DFT results

- orthorhombic Ba2InSbTe5 (Cmc21): r²SCAN+rVV10 m*_h,a 0.31 m_0, hole effective mass along the c axis 0.36 m_0, hole effective mass along [010] 5.4 m_0
- hexagonal Ca2Co12P7 (P-6): r²SCAN interband imaginary permittivity ε″ at 0.5 eV 39, interband imaginary permittivity ε″ at 0.75 eV 41, interband imaginary permittivity ε″ at 1 eV 35, interband imaginary permittivity ε″ at 1.25 eV 36, interband imaginary permittivity ε″ at 1.5 eV 28, interband imaginary permittivity ε″ at 2 eV 22
- tetragonal Rb4Ni3F10 (I4/mmm): r²SCAN+U energy above the hull (EAH) 0.0 meV per atom, calculated density 4.70 g/cm^3
- trigonal AmSiBO5 (P31): r²SCAN atomic volume 11.1 Å^3/atom
- hexagonal Sc3BiP2 (P63/mmc): r²SCAN Sc–P nearest-neighbor distance 2.61 Å, Sc–Bi nearest-neighbor distance 3.04 Å
- trigonal Ra3CoTa2O9 (P-3m1): r²SCAN+U electron effective mass in the ab plane 1.6 m_0, c-axis electron effective mass 2.1 m_0
- LiPtGa2 (Fm-3m): r²SCAN volume-specific absorption cross-section σ_abs/V of a small sphere in H₂O (400–700 nm) 23 μm²/μm³, volume-specific absorption cross-section σ_abs/V of a small sphere in H₂O (700–1350 nm) 4.8 μm²/μm³
- monoclinic La10As3Se7 (C2/m): r²SCAN+rVV10 5d orbital population per La atom (occupied states) 2.1, 4f orbital population per La atom (occupied states) 0.2, barycentre of the filled part of the La 4f band referenced to the Fermi energy -2.34 eV, 4s orbital population per As atom (occupied states) 1.5, barycentre of the filled part of the As 4s band referenced to the Fermi energy -10.68 eV, 4p orbital population per As atom (occupied states) 3.7
- hexagonal Ca3NiAl3Ge2 (P-62m): r²SCAN volume-specific absorption cross-section σ_abs/V of a small sphere in H₂O (400–700 nm) 15 μm²/μm³, volume-specific absorption cross-section σ_abs/V of a small sphere in H₂O (700–1350 nm) 4.7 μm²/μm³
- tetragonal Au2InAlSe4 (I-4): r²SCAN+rVV10 Al–Se nearest-neighbor distance 2.40 Å, Au–Se nearest-neighbor distance 2.59 Å, In–Se nearest-neighbor distance 2.61 Å
- monoclinic C12H8B2I2 (C2/m): r²SCAN+rVV10 avg. Bader vol. (C) 12.0 Å³, avg. Bader vol. (H) 6.7 Å³, avg. Bader vol. (B) 4.5 Å³, avg. Bader vol. (I) 45.7 Å³
- tetragonal Ba8Bi4OF2 (I4/mmm): r²SCAN r²SCAN bandgap excluding SOC 0.55 eV